We ran ωB97M-V/SMD//B3LYP-D4 on H2SO4-assisted hydrolysis of the Si–N bond in the silicon nitride cluster model SiF3-NHSiH3 in aqueous solution (with 3 extra water molecules treated explicitly, 1 mol L⁻¹ preassembled etchant, via an associative pathway) (remark: this method missed its lab check; no saddle was found, so a constrained structure stands in for it) and found that its relative free energy of TS6 (Si-N scission, 25 °C, isolated reactants = 0) is 16.4 kJ mol⁻¹. When the Si–N bond-breaking reaction between NH2O⁻ and a cluster mimicking silicon nitride (SiF3-NHSiH3) under aqueous conditions (associative pathway, 3 additional explicit waters, etchant concentration 1 mol/L) is calculated with PBE0-D3(BJ)/SMD//B3LYP-D4 (remark: this method missed its lab check; no saddle was found, so a constrained structure stands in for it), the relative free energy of TS6 (Si-N scission, 25 °C, isolated reactants = 0) is -58.9 kJ mol⁻¹. We ran r2SCAN-D4/SMD//B3LYP-D4 on H2SO4-assisted hydrolysis of the Si–N bond in the silicon nitride cluster model Si(NHSiH3)2F-NHSiH3 in aqueous solution (with 3 extra water molecules treated explicitly, 1 mol L⁻¹ preassembled etchant, via an associative pathway) (remark: this method missed its lab check) and found that its relative free energy of TS6 (Si-N scission, 25 °C, isolated reactants = 0) is 19.0 kJ mol⁻¹ and its free energy of the product complex with respect to the isolated reactants at 25 °C is -44.8 kJ mol⁻¹. When the Si–N bond-breaking reaction between NH2O⁻ and a cluster mimicking silicon nitride (SiF3-N(SiH3)2) under aqueous conditions (associative pathway, 3 additional explicit waters, etchant concentration 1 mol/L) is calculated with r2SCAN-D4/SMD//B3LYP-D4 (remark: this method missed its lab check; in ωB97M-V/SMD it lies below a neighboring minimum, so is no barrier from that side), the relative free energy of TS6 (Si-N scission, 25 °C, isolated reactants = 0) is -62.5 kJ mol⁻¹.